First-principles data

Crystal & Space group & Case & Theory & Remark & Substitution energy [eV] \\
\hline
cubic W₃Ni₂N (tungsten nickel nitride) & P4₁32, cubic & P on the N site, 1/4 substitution & SCAN+rVV10 & doubtful: it includes the strain energy of another functional's geometry & 3.70 \\
Zr2AgIn & I4/mmm & Pb substituting for In, 1 in 8 & mBEEF & doubtful: it includes the strain energy of another functional's geometry & 0.05 \\
tetragonal Ca₂ZnNAs & P4/mmm, tetragonal & Sn on the As site, 1/6 substitution & WC & doubtful: it includes the strain energy of another functional's geometry & 1.48 \\
tetragonal Pb₅SSe₄ & I4/m, tetragonal & Sb on the Pb site (next to 2 S and 4 Se), 1/15 substitution & DFT-PBEsol & - & 1.18 \\
PdAl2 & Fm-3m & Ag substituting for Pd, 1 in 8 & MACE-MPA-0 (machine-learned potential) & - & 1.71 \\
triclinic Al₂PAs & P1, triclinic & Si on the As site (site 4 of 4), 1/8 substitution & hybrid DFT (HSE06) & doubtful: it includes the strain energy of another functional's geometry & 2.56 \\
antiperovskite Ni₃InN & - & Sc on the In site, 1/8 substitution & hybrid DFT (HSE06) & - & -0.93 \\
Ga7N3P4 & Cm & Pb substituting for Ga (site 4 of 7), 1 in 21 & PET-OMat-S (machine-learned potential) & - & 2.63 \\
monoclinic In₂BiSbTe₄ & P2/m, monoclinic & I on the Te site (next to 2 Bi, 3 In and 1 Sb), 1/16 substitution & DFT (LDA) & doubtful: it includes the strain energy of another functional's geometry & -0.09 \\
orthorhombic ScNbO₄ (scandium niobium oxide) & Pnc2, orthorhombic & Sb on the Nb site, 1/8 substitution & DFT (LDA) & doubtful: it includes the strain energy of another functional's geometry & 5.58 \\
Ba2CaAl2As4 & P-1 & Ge substituting for Al, 1 in 8 & DFT (r2SCAN) & doubtful & 1.72 \\
tetragonal SrCuF₄ (strontium copper fluoride) & I4/mcm, tetragonal & S on the F site, 1/16 substitution & vdW-DF-C09 & doubtful: it includes the strain energy of another functional's geometry & 3.29 \\
trigonal Sn₅Ge₇ (tin germanide) & P3, trigonal & Mn on the Sn site (next to 1 Ge and 3 Sn), 1/15 substitution & DFT-PBEsol & - & 1.70 \\
triclinic Pd-Au-Sn compound Pd₈AuSn₂ & P1̄, triclinic & Al on the Sn site, 1/6 substitution & hybrid DFT (HSE06) & doubtful: it includes the strain energy of another functional's geometry & -0.71 \\
NaMgLaWO6 & C2/m & Rb substituting for Na, 1 in 4 & hybrid DFT (HSE06) & doubtful: it includes the strain energy of another functional's geometry & 0.43 \\
monoclinic GaAl₃As₄ (gallium aluminum arsenide) & Cm, monoclinic & Ge on the Ga site (site 1 of 2), 1/4 substitution & MACE-MPA-0 (machine-learned potential) & - & 0.91 \\